formula, symmetry, case, method, remark, result
Pd6Al5, No. 71, B interstitial defect (B_{i}), r2SCAN, with the framework broken, binding energy for single-B insertion -1.38 eV
Pt3Cu, No. 65, B interstitial defect (B_{i}), r2SCAN, -, binding energy for single-B insertion 0.10 eV; effective volume of one added boron atom 10.1 Å^3; change in total magnetization of the cell upon insertion of one B atom 0.00 μ_B